Calculated properties

Ag2GeS3 (Cc), -1% biaxial strain in the (010) plane | PET-OMAD-S (machine-learned potential) (remark: without LO-TO splitting) | top optical phonon: 404 cm⁻¹
CaIn2PbBr6 (R3), uniaxial [0001] strain of +1.5% | DFT-r2SCAN (remark: without LO-TO splitting) | top optical phonon: 180 cm⁻¹
Li2Ba2BiAs (P-6m2) | DFT-PBEsol (remark: without LO-TO splitting) | top optical phonon: 363 cm⁻¹
Hg3GeSe4 (C2) | optPBE-vdW (remark: doubtful: it relaxed to a cell whose proportions differ from the given one's by over 8%; without LO-TO splitting) | top optical phonon: 274 cm⁻¹